Simulation summary

1. CaAg2Se2 (space group P-3m1): r2SCAN mean atomic volume 23.2 Å³ per atom
2. CuGa4InTe8 (space group P-42m): r²SCAN+rVV10 mean atomic volume 30.5 Å³ per atom
3. AsBa2Cs2Sb (space group P4mm): PBEsol mean atomic volume 46.8 Å³ per atom
4. AlMgScY (space group F-43m): r2SCAN mean atomic volume 22.8 Å³ per atom
5. CCuNSe (space group P63mc): r2SCAN mean atomic volume 19.5 Å³ per atom
6. Ca2F2Li2SeTe (space group P4mm): r2SCAN mean atomic volume 18.5 Å³ per atom
7. GeSbSe3 (space group R-3), uniaxial [1-100] strain of -0.5%: LDA mean atomic volume 25.1 Å³ per atom
8. CuHf2Zr3 (space group P4/mmm): PET-OMat-S (machine-learned potential) mean atomic volume 21.0 Å³ per atom
9. BiCa (space group P63/mmc), (0001) plane strained biaxially by -1.6%: PBEsol mean atomic volume 32.8 Å³ per atom
10. Cl4Fr2INa3 (space group Cm): r2SCAN mean atomic volume 34.3 Å³ per atom
11. Ge3PbSi3Sn (space group Pm), (001) plane strained biaxially by +2%: HSE06 mean atomic volume 25.7 Å³ per atom
12. RuSn (space group Pm-3m): LDA mean atomic volume 15.9 Å³ per atom
13. As2Hg3In3PSe3 (space group Cm), (010) plane strained biaxially by +4.5%: PBEsol mean atomic volume 29.5 Å³ per atom
14. LaNiSn (space group P4/nmm): PBEsol mean atomic volume 22.1 Å³ per atom
15. Sr2CdO3 (space group Immm): MACE-MPA-0 (machine-learned potential) mean atomic volume 16.1 Å³ per atom
16. Au2Ir (space group I4/mmm): MS0 mean atomic volume 15.7 Å³ per atom